Calculated properties

| Crystal | Space group | Case | Theory | Remark | Surface energy σ [J/m²] |
|---|---|---|---|---|---|
| Zr5Si4 | P41212 | (001) surface | DFT-r2SCAN | - | 2.03 |
| monoclinic Nb6C5 | C2/m | (10-1) surface | DFT-r2SCAN | - | 1.98 |
| Nb3Fe3N | Fd-3m | (111) surface, no spin | DFT-r2SCAN | - | 2.67 |
| Hf₃Ge₂(111) surface | No. 127 | - | DFT-r2SCAN | - | 1.99 |
| KNa₃Li₁₂Si₄O₁₆(101) surface | No. 87 | - | DFT-r2SCAN | may be polar | 0.91 |
| Y₁₆TiRh₁₅(311) surface | No. 225 | - | DFT-r2SCAN | - | 1.43 |
| AgBS₂(103) surface | No. 122 | - | DFT-r2SCAN | - | 0.34 |
| GdBiCr₂O₈(010) surface | No. 44 | - | r²SCAN+U | - | 0.36 |
| C₆O₃N₆(112̄2) surface | No. 176 | - | r²SCAN+rVV10 | - | 0.11 |
| LaScPd2Ge2 | P-3m1 | (10-12) surface | DFT-r2SCAN | - | 1.19 |
| Cu₂ZnSiTe₃S(101) surface | No. 1 | - | DFT-r2SCAN | - | 0.35 |
| Cr₂Rh₃(001) surface | No. 63 | - | r²SCAN+rVV10 | - | 2.42 |
| Cs₂LiSbCl₆(110) surface | No. 225 | - | r²SCAN+rVV10 | - | 0.27 |
| Fe₁₃Ir₃(102) surface | No. 123 | - | DFT-r2SCAN | - | 2.66 |
| LiPb₃(110) surface | No. 139 | - | DFT-r2SCAN | - | 0.35 |
| Cu₂ZnSiSe₂S₂(100) surface | No. 5 | - | DFT-r2SCAN | may be polar | 1.13 |